Calculated properties

r²SCAN gives trigonal In$_3$Pd$_4$Y$_2$ [P$\bar{3}$m1] a mean atomic volume of 19.8 Å³ per atom.